First-principles data

crystal  case  method  remark  O–N bond length [angstrom]  ω_max of the defect (harmonic, host fixed) [cm-1]  Bader partial charge on that oxygen [e]  Bader partial charge on that nitrogen [e]
nitrogen substituting for oxygen in amorphous indium gallium zinc oxide (In:Ga:Zn = 4:1:1)  charge +1, as N bonded to an O, with O bonded to In at 2.14 Å, In at 2.48 Å, and N bonded to In at 2.15 Å, In at 2.19 Å, In at 2.19 Å  r2SCAN  a learned potential made the glass  1.479  798  -0.86  -0.84